DFT results

r2SCAN+U gives K2Mn(SO4)2·4H2O (space group P-1) an E_above_hull of 1 meV/atom and a theoretical density of 2.33 g/cm3. Measurements on K2Mn(SO4)2(H2O)4 (C2/m) find a density of 2.234 g/cm³ (single crystal, 293 K).